Within PBE+D3(BJ), a neutral tellurium monovacancy (VTe) (site 2 of 4) in Sb2SeTe2 in P1 (30-atom cell) is found to have a mean outward displacement of first-shell atoms from the defect site of -0.198 angstrom and a largest atomic shift in the host crystal of 0.600 angstrom.
Within DFT-PBE, a neutral gallium monovacancy (VGa) (site 2 of 2) in AlGa5N6 in P31m (36-atom cell) is found to have a mean outward displacement of first-shell atoms from the defect site of 0.212 angstrom and a largest atomic shift in the host crystal of 0.217 angstrom.
Within DFT (r2SCAN), a neutral tellurium monovacancy (VTe) in ordered Cd0.25Mg0.75S0.75Te0.25 in P3m1 (32-atom cell) is found to have a mean outward displacement of first-shell atoms from the defect site of -0.090 angstrom and a largest atomic shift in the host crystal of 0.948 angstrom.
Within DFT-PBEsol, a neutral Zn vacancy (site 3 of 3) in Mg4Zn3O7 in Cm (28-atom cell) is found to have a mean outward displacement of first-shell atoms from the defect site of 0.128 angstrom and a largest atomic shift in the host crystal of 0.169 angstrom.
Within PBE+D3(BJ), a neutral tungsten monovacancy (VW) in WNbS4 in P-6m2 (24-atom cell) is found to have a mean outward displacement of first-shell atoms from the defect site of 0.037 angstrom and a largest atomic shift in the host crystal of 0.083 angstrom.
A neutral La-on-Fe antisite in SrLaFe2O6 in R32 (40-atom cell) was studied in DFT-PBEsol, where its mean outward displacement of first-shell atoms from the defect site equals 0.244 angstrom and its largest atomic shift in the host crystal equals 0.487 angstrom.
Within DFT-PBE, a neutral Si vacancy in Ge3Si in P63mc (32-atom cell) is found to have a mean outward displacement of first-shell atoms from the defect site of -0.130 angstrom and a largest atomic shift in the host crystal of 0.484 angstrom.
Within rVV10, neutral antisite sulfur on the nickel sublattice (SNi) in nickel hexathiohypodiphosphate (NiPS3) in C2/m (30-atom cell) is found to have a mean outward displacement of first-shell atoms from the defect site of 0.208 angstrom and a largest atomic shift in the host crystal of 0.574 angstrom.
Within DFT-PBE, a neutral aluminum monovacancy (VAl) (next to 8 Al and 4 Cu) in Al3Cu in P4/mmm (32-atom cell) is found to have a mean outward displacement of first-shell atoms from the defect site of -0.042 angstrom and a largest atomic shift in the host crystal of 0.107 angstrom.
A neutral tin monovacancy (VSn) (8-fold site) in Sn4Ni7 in P-6m2 (33-atom cell) was studied in DFT-PBE, where its mean outward displacement of first-shell atoms from the defect site equals 0.093 angstrom and its largest atomic shift in the host crystal equals 0.132 angstrom.
Within DFT-PBEsol, neutral antisite indium on the gallium sublattice (InGa) in Ga2InAs2Sb in Cm (under -1% of biaxial strain in the (001) plane (on the ordered crystal's own axes), 30-atom cell) is found to have a mean outward displacement of first-shell atoms from the defect site of 0.137 angstrom and a largest atomic shift in the host crystal of 0.146 angstrom.
Within DFT-PBEsol, a neutral oxygen monovacancy (v_O) (site 2 of 3) in VTi3O8 in Cmmm (24-atom cell) is found to have a mean outward displacement of first-shell atoms from the defect site of 0.318 angstrom and a largest atomic shift in the host crystal of 0.366 angstrom.